Computed values

According to r2SCAN+rVV10, a capacitor at V = 0 (film: wurtzite Al0.67Sc0.33N (0001), both electrodes: TiN (111) with Ti termination) (8 cation planes thick, ordered alloy with zigzag chains of the rarer cation, rock-salt TiN strained to fit the film, abrupt single-domain model, polarized from bottom to top, with one added N atom in the layer of cation plane 4 from the bottom, one per 55 Å², neutral cell, planes counted from the interface that the polarization points away from) (remark: not checked against measurements; the electrode is strained by up to 5.6%) has an out-of-plane polar shift between the cation and anion sublattices at cation layer 7 of 0.48 Å and an out-of-plane polar shift between the cation and anion sublattices at cation layer 8 of 0.51 Å.
According to r2SCAN+rVV10//rev-vdW-DF2, the reaction Cu(P(CH3)3)Cp(g) + 1/3 (CH3)2NNH2(g) → Cu(s) + CpH(g) + P(CH3)3(g) + 1/3 CH3NCH2(g) + 1/6 N2(g) (remark: this method missed its lab check, putting depositions too far uphill) has a ΔE_rxn (electronic) of -0.07 eV, a Gibbs free energy change at 200 °C for gaseous reactants and products each at 1 bar of -0.95 eV, a Gibbs free energy change at 300 °C for gaseous reactants and products each at 1 bar of -1.11 eV and a Gibbs free energy change at 400 °C for gaseous reactants and products each at 1 bar of -1.26 eV.
At the HSE06-D3(BJ)//r2SCAN+rVV10 level, the reaction GaCH3(g) → GaCH3* (adsorption of a growth species) on c(4×4)β reconstruction of clean AlAs(001) (computational cell spanning 1.28 nm^2) (remark: not checked against measurements; a bond of the slab itself opens) shows an adsorption energy, negative values indicate binding of -2.21 eV.
At the r2SCAN+rVV10 level, the band of the bend of CH bonded to two C and Ru (mixed with the C-C stretch of CH bonded to two C and Ru; the highest in wavenumber of 6 such; 2 modes per cell) at the reacting site before the step O-Ru(C5H5)(CO)2* + H2O → O-Ru(OH)(CO)2* + CpH (earlier: RuCpEt(CO)2 binds at O-H and loses Et as C2H6) on (101) surface of α-cristobalite SiO2 with 4.9 Q³ silanols/nm² (slab model with a cell area of 1.6 nm²) shows an assigned motion's contribution to the vibrational band of 59 %.
At the PBEsol on r2SCAN geometries level, substitutional Hf on the W site in amorphous W39Si23N38 (mean of the per-site values) (remark: not checked against measurements; a learned potential made the glass; sites were chosen for an easy hop of the host's atom) shows a binding energy with an adjacent tungsten vacancy, positive when binding is favorable of -0.06 eV, an Em (hop into adjacent W vacancy) of 0.98 eV and an excess activation energy of vacancy-mediated hopping over W's own (hop barrier difference less vacancy binding) of -0.30 eV.
At the r2SCAN on HSE06 geometries level, a substitutional As impurity at the Ga site in beta-gallium sesquioxide (charge +1, spin 1/2, on the Ga site with 4 O at a mean 1.84 Å, about Cs symmetry, nucleus: Ga with 6 O at 1.92 to 2.11 Å, 3.54 Å from the atom with the most spin, mean of 2 alike) (remark: this charge is never the stable one; the isotropic part lacks core polarization; in a test radical the isotropic part was over 25% off the all-electron value) shows a Fermi contact term for ⁶⁹Ga of 64.9 MHz and an axial hyperfine coupling constant b of ⁶⁹Ga (with A∥ = a + 2b) of 2.22 MHz.
At the optB88-vdW//rev-vdW-DF2 level, the reaction Si3H8* → SiH3SiH2SiH2* + H* on Si-terminated NbSi2(10-12) precovered with 7.8 CH3 per nm² (1.53 nm² cell) (remark: the same calculation in rev-vdW-DF2 missed its lab check on clean surfaces' barriers; the surface itself rearranges; an adsorbed state may be short-lived; may include a further rebuilding of the surface; getting through the layer probably has a higher barrier) shows a reverse activation energy relative to the separately adsorbed products of 0.39 eV.
At the r2SCAN with semicore states level, an O atom (bonded to 2 Ga and 1 Zn at 1.84 to 1.94 Å) (the 3rd highest in coupling of 3 such) in amorphous Ga-Zn oxide (Ga:Zn = 2:1) (defect-free, quenched sample 5) (remark: such values missed their lab check; a learned potential made the glass) shows a C_Q(¹⁷O) of 3.95 MHz.
At the RPBE on PBEsol geometries level, Ti on Ag's site at the 1/2⟨110⟩ edge dislocation in Ag (Fm-3m) (Burgers vector 1/2⟨110⟩, line along ⟨112⟩, glide plane (111), one defect per 9.9 Å of line) (remark: the same calculation in r2SCAN missed its lab check; only the best place tried, as it's hardly bound or is repelled) shows an Eb to the dislocation, positive if attractive of -0.01 eV.
At the RPBE//rev-vdW-DF2 level, CH3CH2OH* → CH2CH2OH* + H* on Ir(111) at a MeCp precoverage of 1.9 nm⁻² (periodic surface cell of 1.61 square nanometres) (remark: the reactant is unbound in this method, so this means little) shows an activation barrier relative to the adsorbed reactant of 1.19 eV.
According to r2SCAN, an O atom (bonded to 2 In and 2 Zn; 2.67 Å from the defect) at interstitial H (charge -1; as H on metal; nearest metals Zn at 1.7 Å, In at 2.0 Å, Zn at 2.7 Å, In at 2.8 Å and Zn at 2.9 Å) in amorphous indium zinc oxide with an atomic In:Zn ratio of 1:2 (remark: such values missed their lab check; a learned potential made the glass; usually not the lowest form at this charge; includes a lasting rearrangement of the glass) has a C_Q(¹⁷O) of -3.96 MHz and an EFG asymmetry parameter η of 0.34.
According to r2SCAN, a substitutional Mo impurity at the Ti site in antiferrodistortive strontium titanium trioxide (spin state with total moment 0 μB for defect charge +2 and 1 μB for defect charge +1) (remark: depends on the cell's size; may include a distortion of the host itself; such barriers missed their lab check, and real ones can be far lower) has a classical h⁺ capture barrier (CCD curve crossing, q_initial = +1) of 0.46 eV.
At the ωB97M-V/SMD//B3LYP-D4 level, the aqueous oxidation of the Si-Ge bond of Si(OH)-Ge at a corner of a ten-atom cage cut from silicon and capped with H, as on a (111) face, with Si elsewhere (a cluster model of SiGe) by H2O2 (1 M etchant, +3 explicit H2O, multi-step oxidation) (remark: this method missed its lab check; the change with temperature is unreliable; ωB97M-V's barriers for Ge and SiGe are far above those from measured etch rates) shows a free energy of activation ΔG_act (80 °C, max. rise from reactants or any prior minimum) of 103.2 kJ/mol and a log10 of the Eyring rate constant per bond (s⁻¹) at 80 °C and 1 M etchant of -2.4.
At the r2SCAN (VASP) level, (0001) intrinsic stacking fault of type I2 with an Cu interstitial in cadmium(II) selenide (P63mc) (q = +1) shows a Bader charge on Cu at the most stable fault site of 0.3 e, a d_min(Cu–Se) at the minimum-energy site in the fault of 2.446 Å, a Bader charge of Cu far from the fault of 0.3 e and a shortest Cu–Se bond length far from the fault of 2.445 Å.
According to HISS, oxygen interstitial (O_i) in amorphous In-Ga oxide with In:Ga = 1:5 (site whose q = 0 relaxed structure is a peroxide, cation distances 1.97 Å (Ga) and 2.01 Å (Ga) for one O, 1.95 Å (Ga) and 2.23 Å (In) for the other) (remark: a learned potential made the glass; not checked against measurements, and a related check on crystals missed; a single hole may be bound too weakly; one site in one model) has a (−/2−) charge transition level below the CBM of 2.21 eV and a (−/2−) charge transition level above the VBM of 1.97 eV.
At the r2SCAN ΔSCF on r2SCAN+rVV10 geometries level, a C atom (bonded to 3 H and Si; one of 3 alike) of intact adsorbed SiMe3(NMe2) on bare GaN(10-10) (coverage 1.01 per nm²) (remark: its lab check passed, but had no case like this; at best metastable, as a reacted form is lower) shows a binding energy Eb of the carbon 1s level with respect to the vacuum level of the surface without adsorbates (calibrated to one measured line) of 289.35 eV.